First-principles data

| formula | symmetry | case | method | result |
|---|---|---|---|---|
| ZnBi₂F₁₂ | - | V_F× (site 1 of 6) in a sheet, 30-atom simulation cell, with respect to the elemental phases | SevenNet-0+D3(BJ) (machine-learned potential) | defect formation energy 1.4 eV |
| Ti₂Pt₃Zn | C2/m | - | MACE-MPA-0 (machine-learned potential) | lowest Γ-point phonon frequency excluding acoustic modes (imaginary reported as negative) 53.52 cm-1 |
| TiMo₂Mn | F-43m | - | HSE06 | density of states within about 0.4 eV of the Fermi energy 0.662 states/eV per atom |
| ordered Cs₀.₅Rb₀.₅S | Imm2 | V_Rb×, 32-atom simulation cell, with respect to the elemental phases | MACE-MPA-0 (machine-learned potential) | defect formation energy 1.6 eV |